DFT results

We ran r²SCAN on Mn3Pt (Pmmn) and found that its nearest neighbours (Mn–Mn) is 2.69 Å and its nearest neighbours (Mn–Pt) is 2.70 Å.

We ran r2SCAN+rVV10 on SrLaAgSe3 (Pnma) and found that its nearest neighbours (Ag–Se) is 2.67 Å, its nearest neighbours (La–Se) is 2.99 Å and its nearest neighbours (Sr–Se) is 3.13 Å.

We ran r²SCAN on ScNiZn (P-62m) and found that its nearest neighbours (Ni–Zn) is 2.45 Å and its nearest neighbours (Sc–Ni) is 2.70 Å.

We ran r²SCAN on Ag4AuIn (Cmmm) and found that its nearest neighbours (Ag–Ag) is 2.90 Å and its nearest neighbours (Au–In) is 2.91 Å.

When Ba5Au2Sb (I4/mcm) is calculated with r²SCAN, the nearest neighbours (Au–Au) is 3.25 Å, the nearest neighbours (Ba–Au) is 3.39 Å and the nearest neighbours (Ba–Sb) is 3.74 Å.

We ran r2SCAN+U on CrNbF6 (P-1) and found that its nearest neighbours (Nb–F) is 1.91 Å and its nearest neighbours (Cr–F) is 1.99 Å.

We ran r²SCAN on cubic carnegieite NaAlSiO4 and found that its nearest neighbours (Si–O) is 1.60 Å, its nearest neighbours (Al–O) is 1.72 Å and its nearest neighbours (Na–O) is 2.29 Å.

When La5BiS4 (C2/m) is calculated with r2SCAN+rVV10, the nearest neighbours (La–S) is 2.93 Å and the nearest neighbours (La–Bi) is 3.16 Å.

When phosphorus (P2/m) is calculated with r2SCAN+rVV10, the nearest neighbours (P–P) is 2.21 Å.

We ran r²SCAN on CuZn4 (Cm) and found that its nearest neighbours (Cu–Zn) is 2.49 Å and its nearest neighbours (Zn–Zn) is 2.52 Å.

When Ho2Fe2Si2C (C2/m) is calculated with r²SCAN, the nearest neighbours (Fe–C) is 1.79 Å, the nearest neighbours (Fe–Si) is 2.29 Å and the nearest neighbours (Ho–C) is 2.55 Å.

When La5Si2Sb2 (Cmce) is calculated with r2SCAN+rVV10, the nearest neighbours (Si–Si) is 2.53 Å, the nearest neighbours (La–Si) is 3.19 Å and the nearest neighbours (La–Sb) is 3.27 Å.